Computed values

| Crystal | Space group | System | Method | Remark | Result | observed |
|---|---|---|---|---|---|---|
| monoclinic In5GaAs6 | Cm, monoclinic | - | DFT (PBE) | - | lattice constant a 7.485 Å; lattice constant b 12.97 Å; lattice constant c 7.488 Å; density 5.298 g/cm³; mean distance to the nearest neighbour 2.599 Å; β of the conventional cell 109.4 ° | - |
| AlN | F-43m | (110) surface, 6.2 Å film | hybrid DFT (HSE06) | - | electron affinity 2.79 eV | AlN (P63mc): electron affinity 1.9 eV |
| cubic Mg3CTe | Pm-3m, cubic | - | DFT (PBEsol) | - | lattice constant a 4.460 Å | - |
| tetragonal HfNi2GaAs | I4mm, tetragonal | - | DFT (PBE) | - | energy of formation -0.45 eV/atom | - |
| WMoS2Se2 | Cm | sheet, 1 layer | PBE+D3(BJ) | doubtful | mean electron mass 0.59 m_e | - |
| wurtzite AlAs | P63mc | (11-20) surface, 16.0 Å film | DFT (PBEsol) | - | ionization energy 5.35 eV | AlAs (F-43m): ionisation energy 6 eV |
| trigonal ordered In0.5Al0.5P0.5Sb0.5 | P3m1, trigonal | Mg substituting for In (Mg(In)), 11.1% Mg doping | DFT (PBE) | - | lattice constant a 4.208 Å; lattice constant c 7.197 Å; mean distance from the doped site to its 4 nearest neighbours 2.662 Å; change in volume per atom -1.286 % | - |
| trigonal In2BAs3(11-20) slab | P3m1, trigonal | 6.1 Å slab | PBE+D3(BJ) | - | ionization energy 4.54 eV | - |